Computed values

Calculations on the band of the bend of OH bonded to Hf and Si (the higher in wavenumber of 2 such; one mode per cell) at the reacting site before the step (O)2HfCl2* + H2O → (O)2HfCl(OH)* + HCl (earlier: HfCl4 binds at O-H and loses Cl as HCl, then the grafted group loses Cl as HCl to another O-H) on amorphous SiO2 slab bearing 4.1 OH per square nanometer of surface (in-plane cell area of 1.5 nm²) with PBEsol (remark: not checked against measurements; one small patch, and a learned potential made the glass) yield an integrated IR absorption intensity per cell, polarised along the surface normal of 20 km/mol.